Relaxed structures from a DFT study of the C vacancy at the Si core of the Frank partial of vacancy type in SiC (P63mc)

They can include metastable forms and reference structures, such as a clean host or a free molecule. Learned potentials proposed many of the starting structures, and made any amorphous part.

The defect in the perfect supercell (C383Si384, charge +2), relaxed in r2SCAN:
767
Lattice="15.992 -20.1532 0 15.992 20.1532 0 0 0 12.3107" pbc="T T T"
C 16 -18.27 0.013
C 17.769 -15.742 0
Si 15.992 -15.109 0.001
C 10.661 -13.228 0
C 15.992 -13.229 0
C 21.322 -13.228 0.001
Si 14.214 -12.594 0
Si 19.547 -12.593 0
C 8.885 -10.702 0
C 14.215 -10.703 0
C 19.546 -10.702 0
Si 10.662 -10.078 0
Si 15.992 -10.076 0
Si 21.323 -10.077 0
C 10.662 -8.19 0
C 15.992 -8.19 0
C 21.323 -8.19 0
Si 7.11 -7.561 0
Si 12.439 -7.558 0
Si 17.769 -7.557 0
Si 23.098 -7.559 0
C 7.107 -5.663 0
C 12.438 -5.664 0
C 17.769 -5.664 0
C 23.099 -5.664 0
Si 10.663 -5.041 0
Si 15.992 -5.039 0
Si 21.321 -5.04 0
Si 26.648 -5.043 0
C 5.329 -3.151 0
C 10.661 -3.151 0
C 15.992 -3.151 0
C 21.323 -3.151 0
C 26.653 -3.152 0
Si 8.888 -2.521 0
Si 14.216 -2.52 0
Si 19.544 -2.52 0
Si 24.871 -2.521 0
C 8.883 -0.626 0
C 14.215 -0.625 0
C 19.546 -0.625 0
C 24.877 -0.626 0
C 30.213 -0.633 0.015
Si 5.352 0.006 0
Si 10.665 -0.001 0
Si 15.992 -0.002 0
Si 21.321 -0.001 0
Si 26.646 0.001 0
C 5.329 1.887 0
C 10.661 1.887 0
C 15.992 1.887 0
C 21.323 1.887 0
C 26.653 1.887 0
Si 7.117 2.523 -0.001
Si 12.441 2.519 0
Si 17.768 2.518 0
Si 23.096 2.519 0
Si 28.42 2.525 -0.001
C 7.107 4.413 0
C 12.438 4.413 0
C 17.769 4.413 0
C 23.099 4.413 0
C 28.43 4.413 0
Si 10.663 5.038 0
Si 15.992 5.036 0
Si 21.321 5.037 0
Si 26.648 5.04 0
C 10.661 6.926 0
C 15.992 6.926 0
C 21.323 6.926 0
Si 8.886 7.557 0
Si 14.215 7.555 0
Si 19.546 7.555 0
Si 24.875 7.557 0
C 8.884 9.451 0
C 14.215 9.452 0
C 19.546 9.452 0
Si 10.661 10.074 0
Si 15.992 10.07 0
Si 21.323 10.072 0
C 10.661 11.964 0
C 15.992 11.965 0
C 21.323 11.965 0
Si 12.435 12.591 0
C 12.438 14.489 0
C 17.769 14.49 -0.001
Si 15.992 15.086 0
Si 14.198 17.622 0.001
Si 15.088 -17.623 1.539
C 15.104 -15.743 1.539
Si 13.322 -15.111 1.539
Si 18.658 -15.109 1.539
C 13.327 -13.228 1.539
C 18.657 -13.229 1.539
Si 11.548 -12.594 1.539
Si 16.881 -12.593 1.539
C 11.55 -10.702 1.539
C 16.88 -10.703 1.539
C 22.211 -10.702 1.539
Si 7.997 -10.079 1.539
Si 13.326 -10.076 1.539
Si 18.657 -10.076 1.539
C 7.996 -8.189 1.539
C 13.327 -8.19 1.539
C 18.657 -8.19 1.539
C 23.988 -8.189 1.539
Si 9.775 -7.559 1.539
Si 15.104 -7.557 1.539
Si 20.434 -7.558 1.539
Si 25.763 -7.56 1.539
C 9.773 -5.664 1.539
C 15.103 -5.664 1.539
C 20.434 -5.664 1.539
C 25.765 -5.664 1.539
Si 7.999 -5.042 1.539
Si 13.328 -5.04 1.539
Si 18.657 -5.039 1.539
Si 23.985 -5.041 1.539
C 7.995 -3.151 1.539
C 13.326 -3.151 1.539
C 18.657 -3.151 1.539
C 23.988 -3.151 1.539
C 29.317 -3.152 1.539
C 2.669 -3.135 1.539
Si 6.225 -2.524 1.539
Si 11.552 -2.52 1.539
Si 16.88 -2.52 1.539
Si 22.208 -2.52 1.539
Si 27.531 -2.523 1.539
C 6.217 -0.626 1.539
C 11.549 -0.625 1.539
C 16.88 -0.625 1.539
C 22.212 -0.625 1.539
C 27.543 -0.626 1.539
Si 2.78 0.041 1.539
Si 8.005 0 1.539
Si 13.329 -0.001 1.539
Si 18.657 -0.001 1.539
Si 23.984 -0.001 1.539
Si 29.3 0.011 1.539
C 2.651 1.884 1.539
C 7.995 1.887 1.539
C 13.326 1.887 1.539
C 18.657 1.887 1.539
C 23.988 1.887 1.539
C 29.317 1.888 1.539
Si 4.464 2.527 1.539
Si 9.778 2.52 1.539
Si 15.104 2.518 1.539
Si 20.433 2.518 1.539
Si 25.759 2.521 1.539
C 4.439 4.411 1.539
C 9.772 4.413 1.539
C 15.103 4.413 1.539
C 20.434 4.413 1.539
C 25.765 4.413 1.539
Si 7.999 5.04 1.539
Si 13.328 5.036 1.539
Si 18.657 5.036 1.539
Si 23.985 5.038 1.539
C 7.996 6.926 1.539
C 13.327 6.926 1.539
C 18.657 6.926 1.539
C 23.988 6.926 1.539
Si 6.221 7.559 1.539
Si 11.55 7.556 1.539
Si 16.88 7.554 1.539
Si 22.21 7.556 1.539
C 11.55 9.452 1.539
C 16.881 9.452 1.539
C 22.211 9.452 1.539
Si 7.996 10.075 1.539
Si 13.326 10.071 1.539
Si 18.658 10.07 1.539
C 13.326 11.964 1.539
C 18.657 11.965 1.539
Si 15.101 12.584 1.539
Si 20.436 12.588 1.539
C 15.102 14.49 1.539
C 20.434 14.494 1.539
Si 13.318 15.104 1.539
Si 18.659 15.086 1.539
Si 16.88 17.494 1.539
C 16 -18.27 3.064
Si 17.777 -17.623 3.09
C 17.769 -15.742 3.077
Si 15.992 -15.109 3.077
C 10.661 -13.228 3.078
C 15.992 -13.229 3.077
C 21.322 -13.228 3.077
Si 14.214 -12.594 3.078
Si 19.547 -12.593 3.078
C 8.885 -10.702 3.078
C 14.215 -10.703 3.078
C 19.546 -10.702 3.078
Si 10.662 -10.078 3.078
Si 15.992 -10.076 3.078
Si 21.323 -10.077 3.078
C 10.662 -8.19 3.078
C 15.992 -8.19 3.078
C 21.323 -8.19 3.078
Si 7.11 -7.561 3.078
Si 12.439 -7.558 3.078
Si 17.769 -7.557 3.078
Si 23.098 -7.559 3.078
C 7.107 -5.663 3.077
C 12.438 -5.664 3.078
C 17.769 -5.664 3.078
C 23.099 -5.664 3.078
Si 5.336 -5.045 3.081
Si 10.663 -5.041 3.078
Si 15.992 -5.039 3.078
Si 21.321 -5.04 3.078
Si 26.648 -5.043 3.078
C 5.329 -3.151 3.078
C 10.661 -3.151 3.078
C 15.992 -3.151 3.078
C 21.323 -3.151 3.078
C 26.653 -3.152 3.078
Si 3.563 -2.531 3.091
Si 8.888 -2.521 3.078
Si 14.216 -2.52 3.078
Si 19.544 -2.52 3.078
Si 24.871 -2.521 3.078
C 3.538 -0.633 3.081
C 8.883 -0.626 3.078
C 14.215 -0.625 3.078
C 19.546 -0.625 3.078
C 24.877 -0.626 3.078
C 30.213 -0.633 3.063
Si 5.352 0.006 3.077
Si 10.665 -0.001 3.078
Si 15.992 -0.001 3.078
Si 21.321 -0.001 3.078
Si 26.646 0.001 3.078
C 5.329 1.887 3.078
C 10.661 1.887 3.078
C 15.992 1.887 3.078
C 21.323 1.887 3.078
C 26.653 1.887 3.078
Si 7.117 2.523 3.079
Si 12.441 2.519 3.078
Si 17.768 2.518 3.078
Si 23.096 2.519 3.078
Si 28.42 2.525 3.079
C 7.107 4.413 3.078
C 12.438 4.413 3.078
C 17.769 4.413 3.078
C 23.099 4.413 3.078
C 28.43 4.413 3.077
Si 5.334 5.041 3.08
Si 10.663 5.038 3.078
Si 15.992 5.036 3.078
Si 21.321 5.037 3.078
Si 26.648 5.04 3.078
C 10.661 6.926 3.078
C 15.992 6.926 3.078
C 21.323 6.926 3.078
Si 8.886 7.557 3.078
Si 14.215 7.555 3.078
Si 19.546 7.555 3.078
Si 24.875 7.557 3.078
C 8.884 9.451 3.078
C 14.215 9.452 3.078
C 19.546 9.452 3.078
Si 10.661 10.074 3.078
Si 15.992 10.07 3.078
Si 21.323 10.072 3.078
C 10.661 11.964 3.078
C 15.992 11.965 3.078
C 21.323 11.965 3.078
Si 12.435 12.591 3.078
Si 17.77 12.584 3.079
C 12.438 14.489 3.078
C 17.769 14.49 3.079
Si 15.992 15.086 3.078
C 15.99 17.017 3.081
Si 14.198 17.622 3.077
Si 31.929 0.039 3.171
Si 15.093 -17.627 4.631
C 15.106 -15.743 4.614
Si 13.322 -15.112 4.616
Si 18.661 -15.11 4.619
C 13.328 -13.229 4.616
C 18.657 -13.228 4.616
Si 11.548 -12.595 4.617
Si 16.881 -12.593 4.617
C 11.55 -10.702 4.616
C 16.88 -10.703 4.616
C 22.211 -10.702 4.616
Si 7.997 -10.079 4.617
Si 13.326 -10.076 4.617
Si 18.657 -10.076 4.617
C 7.996 -8.189 4.616
C 13.327 -8.19 4.617
C 18.657 -8.19 4.616
C 23.988 -8.189 4.617
Si 9.774 -7.559 4.617
Si 15.104 -7.558 4.617
Si 20.434 -7.558 4.617
Si 25.763 -7.56 4.617
C 9.773 -5.664 4.616
C 15.103 -5.664 4.617
C 20.434 -5.664 4.617
C 25.765 -5.664 4.617
Si 7.999 -5.042 4.617
Si 13.327 -5.04 4.617
Si 18.657 -5.039 4.617
Si 23.985 -5.041 4.617
C 2.666 -3.152 4.618
C 7.995 -3.151 4.616
C 13.326 -3.151 4.616
C 18.657 -3.151 4.617
C 23.988 -3.151 4.617
C 29.32 -3.151 4.616
Si 6.224 -2.524 4.619
Si 11.552 -2.52 4.617
Si 16.88 -2.52 4.617
Si 22.208 -2.52 4.617
Si 27.535 -2.524 4.617
C 0.899 -0.633 4.606
C 6.213 -0.627 4.616
C 11.549 -0.625 4.617
C 16.88 -0.625 4.617
C 22.212 -0.625 4.617
C 27.546 -0.627 4.612
Si 2.675 0.011 4.63
Si 8.002 0 4.616
Si 13.328 -0.001 4.617
Si 18.657 -0.001 4.617
Si 23.985 -0.001 4.617
Si 29.308 0.006 4.631
C 2.667 1.888 4.618
C 7.995 1.887 4.617
C 13.326 1.887 4.617
C 18.657 1.887 4.617
C 23.988 1.887 4.617
C 29.32 1.886 4.615
Si 4.45 2.526 4.621
Si 9.777 2.52 4.617
Si 15.104 2.518 4.617
Si 20.433 2.518 4.617
Si 25.759 2.521 4.617
C 4.442 4.413 4.617
C 9.772 4.413 4.616
C 15.103 4.413 4.617
C 20.434 4.413 4.617
C 25.765 4.413 4.617
Si 7.999 5.039 4.617
Si 13.327 5.036 4.617
Si 18.657 5.036 4.617
Si 23.985 5.038 4.617
C 7.996 6.926 4.616
C 13.327 6.926 4.617
C 18.657 6.926 4.617
C 23.988 6.926 4.617
Si 6.221 7.559 4.617
Si 11.55 7.556 4.617
Si 16.88 7.554 4.617
Si 22.21 7.556 4.617
C 11.55 9.452 4.617
C 16.881 9.452 4.617
C 22.211 9.452 4.616
Si 7.996 10.075 4.617
Si 13.326 10.072 4.617
Si 18.658 10.071 4.617
C 13.327 11.966 4.617
C 18.658 11.964 4.617
Si 15.102 12.588 4.617
Si 20.436 12.59 4.617
C 15.104 14.494 4.617
C 20.435 14.489 4.617
Si 13.321 15.108 4.617
Si 18.663 15.104 4.622
Si 16.889 17.622 4.629
C 15.994 -18.267 6.155
Si 17.772 -17.627 6.16
C 17.77 -15.74 6.155
Si 15.994 -15.111 6.157
C 10.662 -13.228 6.155
C 15.992 -13.229 6.155
C 21.323 -13.227 6.155
Si 14.214 -12.594 6.156
Si 19.547 -12.593 6.156
C 8.885 -10.702 6.155
C 14.215 -10.703 6.155
C 19.546 -10.702 6.155
Si 10.661 -10.078 6.155
Si 15.992 -10.076 6.155
Si 21.323 -10.077 6.155
C 10.661 -8.19 6.155
C 15.992 -8.19 6.155
C 21.323 -8.189 6.155
Si 7.11 -7.561 6.155
Si 12.439 -7.558 6.155
Si 17.769 -7.557 6.155
Si 23.099 -7.559 6.155
C 7.108 -5.664 6.155
C 12.438 -5.664 6.155
C 17.769 -5.664 6.155
C 23.1 -5.664 6.155
Si 5.335 -5.044 6.157
Si 10.663 -5.041 6.155
Si 15.992 -5.039 6.155
Si 21.321 -5.04 6.155
Si 26.65 -5.042 6.155
C 5.331 -3.152 6.156
C 10.661 -3.151 6.155
C 15.992 -3.151 6.155
C 21.323 -3.151 6.155
C 26.655 -3.151 6.155
Si 3.561 -2.524 6.16
Si 8.888 -2.521 6.156
Si 14.216 -2.52 6.155
Si 19.544 -2.52 6.155
Si 24.873 -2.521 6.155
C 3.553 -0.626 6.155
C 8.882 -0.626 6.155
C 14.214 -0.625 6.155
C 19.546 -0.625 6.155
C 24.879 -0.626 6.154
C 30.209 -0.626 6.154
Si 5.336 0.002 6.158
Si 10.664 -0.001 6.155
Si 15.992 -0.002 6.155
Si 21.321 -0.001 6.155
Si 26.649 0 6.157
Si 31.973 0.006 6.168
C 5.331 1.887 6.156
C 10.661 1.887 6.155
C 15.992 1.887 6.155
C 21.323 1.887 6.155
C 26.654 1.887 6.155
Si 7.113 2.522 6.156
Si 12.44 2.519 6.155
Si 17.768 2.518 6.155
Si 23.097 2.519 6.155
Si 28.423 2.523 6.158
C 7.108 4.413 6.155
C 12.438 4.413 6.155
C 17.769 4.413 6.155
C 23.1 4.413 6.155
C 28.431 4.413 6.155
Si 5.335 5.042 6.157
Si 10.663 5.038 6.155
Si 15.992 5.036 6.155
Si 21.321 5.037 6.155
Si 26.65 5.04 6.155
C 10.661 6.926 6.155
C 15.992 6.926 6.155
C 21.323 6.926 6.155
Si 8.886 7.558 6.155
Si 14.215 7.555 6.155
Si 19.546 7.555 6.155
Si 24.875 7.557 6.155
C 8.884 9.452 6.155
C 14.215 9.452 6.155
C 19.546 9.452 6.155
Si 10.661 10.074 6.155
Si 15.992 10.071 6.155
Si 21.323 10.072 6.155
C 10.661 11.964 6.155
C 15.992 11.966 6.155
C 21.323 11.964 6.155
Si 12.436 12.592 6.156
Si 17.77 12.589 6.156
C 12.439 14.49 6.155
C 17.769 14.489 6.156
Si 15.994 15.107 6.158
C 15.993 17.003 6.155
Si 14.212 17.629 6.157
Si 15.098 -17.628 7.694
C 15.104 -15.741 7.694
Si 13.324 -15.111 7.694
Si 18.661 -15.11 7.694
C 13.327 -13.228 7.694
C 18.657 -13.227 7.694
Si 11.548 -12.595 7.694
Si 16.881 -12.594 7.694
C 11.55 -10.702 7.694
C 16.88 -10.703 7.694
C 22.211 -10.702 7.694
Si 7.997 -10.079 7.694
Si 13.326 -10.077 7.694
Si 18.657 -10.076 7.694
C 7.996 -8.19 7.694
C 13.327 -8.19 7.694
C 18.657 -8.19 7.694
C 23.988 -8.189 7.694
Si 9.774 -7.559 7.694
Si 15.104 -7.558 7.694
Si 20.434 -7.558 7.694
Si 25.763 -7.56 7.694
C 9.773 -5.664 7.694
C 15.103 -5.664 7.694
C 20.434 -5.664 7.694
C 25.766 -5.663 7.694
Si 7.999 -5.042 7.694
Si 13.327 -5.04 7.694
Si 18.657 -5.039 7.694
Si 23.986 -5.041 7.694
C 2.666 -3.152 7.694
C 7.996 -3.152 7.694
C 13.326 -3.151 7.694
C 18.657 -3.151 7.694
C 23.989 -3.151 7.694
C 29.32 -3.151 7.694
Si 6.225 -2.522 7.694
Si 11.551 -2.52 7.694
Si 16.88 -2.52 7.694
Si 22.209 -2.52 7.694
Si 27.538 -2.522 7.694
C 0.892 -0.628 7.694
C 6.218 -0.626 7.694
C 11.548 -0.625 7.694
C 16.88 -0.625 7.694
C 22.213 -0.625 7.694
C 27.543 -0.626 7.694
Si 2.671 0.003 7.694
Si 8 0 7.694
Si 13.328 -0.001 7.694
Si 18.657 -0.001 7.694
Si 23.986 -0.001 7.694
Si 29.311 0.001 7.694
C 2.666 1.887 7.694
C 7.996 1.887 7.694
C 13.326 1.887 7.694
C 18.657 1.887 7.694
C 23.989 1.887 7.694
C 29.32 1.886 7.694
Si 4.447 2.524 7.694
Si 9.776 2.52 7.694
Si 15.104 2.518 7.694
Si 20.433 2.518 7.694
Si 25.761 2.52 7.694
C 4.443 4.414 7.694
C 9.773 4.413 7.694
C 15.103 4.413 7.694
C 20.434 4.413 7.694
C 25.766 4.413 7.694
Si 7.999 5.039 7.694
Si 13.327 5.036 7.694
Si 18.657 5.036 7.694
Si 23.985 5.038 7.694
C 7.996 6.926 7.694
C 13.327 6.926 7.694
C 18.657 6.926 7.694
C 23.988 6.926 7.694
Si 6.221 7.559 7.694
Si 11.55 7.556 7.694
Si 16.88 7.555 7.694
Si 22.21 7.556 7.694
C 11.55 9.452 7.694
C 16.88 9.452 7.694
C 22.212 9.451 7.694
Si 7.996 10.076 7.694
Si 13.326 10.073 7.694
Si 18.658 10.071 7.694
C 13.327 11.965 7.694
C 18.658 11.964 7.694
Si 15.102 12.591 7.694
Si 20.436 12.591 7.694
C 15.104 14.491 7.694
C 20.435 14.489 7.694
Si 13.324 15.109 7.694
Si 18.662 15.107 7.694
Si 16.885 17.627 7.694
C 15.994 -18.267 9.234
Si 17.772 -17.627 9.228
C 17.77 -15.74 9.233
Si 15.994 -15.111 9.232
C 10.662 -13.228 9.233
C 15.992 -13.229 9.234
C 21.323 -13.227 9.233
Si 14.214 -12.594 9.233
Si 19.547 -12.593 9.233
C 8.885 -10.702 9.233
C 14.215 -10.703 9.233
C 19.546 -10.702 9.233
Si 10.661 -10.078 9.233
Si 15.992 -10.076 9.233
Si 21.323 -10.077 9.233
C 10.661 -8.19 9.233
C 15.992 -8.19 9.233
C 21.323 -8.189 9.233
Si 7.11 -7.561 9.233
Si 12.439 -7.558 9.233
Si 17.769 -7.557 9.233
Si 23.099 -7.559 9.233
C 7.108 -5.664 9.233
C 12.438 -5.664 9.233
C 17.769 -5.664 9.233
C 23.1 -5.664 9.233
Si 5.335 -5.044 9.231
Si 10.663 -5.041 9.233
Si 15.992 -5.039 9.233
Si 21.321 -5.04 9.233
Si 26.65 -5.042 9.233
C 5.331 -3.152 9.233
C 10.661 -3.151 9.233
C 15.992 -3.151 9.233
C 21.323 -3.151 9.233
C 26.655 -3.151 9.233
Si 3.561 -2.524 9.228
Si 8.888 -2.521 9.233
Si 14.216 -2.52 9.233
Si 19.544 -2.52 9.233
Si 24.873 -2.521 9.233
C 3.553 -0.626 9.233
C 8.882 -0.626 9.233
C 14.214 -0.625 9.233
C 19.546 -0.625 9.233
C 24.879 -0.626 9.234
C 30.209 -0.626 9.234
Si 5.336 0.002 9.23
Si 10.664 -0.001 9.233
Si 15.992 -0.002 9.233
Si 21.321 -0.001 9.233
Si 26.649 0 9.232
Si 31.973 0.006 9.22
C 5.331 1.887 9.233
C 10.661 1.887 9.233
C 15.992 1.887 9.233
C 21.323 1.887 9.233
C 26.654 1.887 9.234
Si 7.113 2.522 9.232
Si 12.44 2.519 9.233
Si 17.768 2.518 9.233
Si 23.097 2.519 9.233
Si 28.423 2.523 9.23
C 7.108 4.413 9.233
C 12.438 4.413 9.233
C 17.769 4.413 9.233
C 23.1 4.413 9.233
C 28.431 4.413 9.233
Si 5.335 5.042 9.232
Si 10.663 5.038 9.233
Si 15.992 5.036 9.233
Si 21.321 5.037 9.233
Si 26.65 5.04 9.233
C 10.661 6.926 9.233
C 15.992 6.926 9.233
C 21.323 6.926 9.233
Si 8.886 7.558 9.233
Si 14.215 7.555 9.233
Si 19.546 7.555 9.233
Si 24.875 7.557 9.233
C 8.884 9.452 9.233
C 14.215 9.452 9.233
C 19.546 9.452 9.233
Si 10.661 10.074 9.233
Si 15.992 10.071 9.233
Si 21.323 10.072 9.233
C 10.661 11.964 9.233
C 15.992 11.966 9.233
C 21.323 11.964 9.233
Si 12.436 12.592 9.232
Si 17.77 12.589 9.232
C 12.439 14.49 9.233
C 17.769 14.489 9.233
Si 15.994 15.107 9.23
C 15.993 17.003 9.233
Si 14.212 17.629 9.232
Si 15.093 -17.627 10.757
C 15.106 -15.743 10.774
Si 13.322 -15.112 10.772
Si 18.661 -15.11 10.769
C 13.328 -13.229 10.772
C 18.657 -13.228 10.772
Si 11.548 -12.595 10.772
Si 16.881 -12.593 10.771
C 11.55 -10.702 10.772
C 16.88 -10.703 10.772
C 22.211 -10.702 10.772
Si 7.997 -10.079 10.772
Si 13.326 -10.076 10.772
Si 18.657 -10.076 10.772
C 7.996 -8.189 10.772
C 13.327 -8.19 10.772
C 18.657 -8.19 10.772
C 23.988 -8.189 10.772
Si 9.774 -7.559 10.772
Si 15.104 -7.558 10.772
Si 20.434 -7.558 10.772
Si 25.763 -7.56 10.772
C 9.773 -5.664 10.772
C 15.103 -5.664 10.772
C 20.434 -5.664 10.772
C 25.765 -5.664 10.772
Si 7.999 -5.042 10.771
Si 13.327 -5.04 10.772
Si 18.657 -5.039 10.772
Si 23.985 -5.041 10.772
C 2.666 -3.152 10.77
C 7.995 -3.151 10.772
C 13.326 -3.151 10.772
C 18.657 -3.151 10.772
C 23.988 -3.151 10.772
C 29.32 -3.151 10.773
Si 6.224 -2.524 10.769
Si 11.552 -2.52 10.772
Si 16.88 -2.52 10.772
Si 22.208 -2.52 10.772
Si 27.535 -2.524 10.772
C 0.899 -0.633 10.782
C 6.213 -0.627 10.772
C 11.549 -0.625 10.772
C 16.88 -0.625 10.772
C 22.212 -0.625 10.772
C 27.546 -0.627 10.776
Si 2.675 0.011 10.758
Si 8.002 0 10.772
Si 13.328 -0.001 10.772
Si 18.657 -0.001 10.772
Si 23.985 -0.001 10.772
Si 29.308 0.006 10.758
C 2.667 1.888 10.77
C 7.995 1.887 10.772
C 13.326 1.887 10.772
C 18.657 1.887 10.772
C 23.988 1.887 10.772
C 29.32 1.886 10.774
Si 4.45 2.526 10.767
Si 9.777 2.52 10.772
Si 15.104 2.518 10.772
Si 20.433 2.518 10.772
Si 25.759 2.521 10.771
C 4.442 4.413 10.771
C 9.772 4.413 10.772
C 15.103 4.413 10.772
C 20.434 4.413 10.772
C 25.765 4.413 10.772
Si 7.999 5.039 10.771
Si 13.327 5.036 10.772
Si 18.657 5.036 10.772
Si 23.985 5.038 10.772
C 7.996 6.926 10.772
C 13.327 6.926 10.772
C 18.657 6.926 10.772
C 23.988 6.926 10.772
Si 6.221 7.559 10.772
Si 11.55 7.556 10.772
Si 16.88 7.554 10.772
Si 22.21 7.556 10.772
C 11.55 9.452 10.772
C 16.881 9.452 10.772
C 22.211 9.452 10.772
Si 7.996 10.075 10.772
Si 13.326 10.072 10.772
Si 18.658 10.071 10.771
C 13.327 11.966 10.772
C 18.658 11.964 10.771
Si 15.102 12.588 10.771
Si 20.436 12.59 10.771
C 15.104 14.494 10.771
C 20.435 14.489 10.771
Si 13.321 15.108 10.771
Si 18.663 15.104 10.767
Si 16.889 17.622 10.759
Si 31.929 0.039 12.217
Si 17.777 -17.623 12.299
Si 5.336 -5.045 12.308
Si 3.563 -2.531 12.298
C 3.538 -0.633 12.308
Si 5.334 5.041 12.308
Si 17.77 12.584 12.309
C 15.99 17.017 12.307
